r²SCAN+rVV10 predicts that CaBa₂Te₃ [P3̄m1, No. 164] has a vibrational free energy at 50 K of 16 meV per atom, a vibrational free energy at 100 K of 8 meV per atom, a vibrational free energy at 200 K of -22 meV per atom, a vibrational free energy at 298 K of -65 meV per atom, a vibrational free energy at 600 K of -241 meV per atom and a vibrational free energy at 1000 K of -533 meV per atom.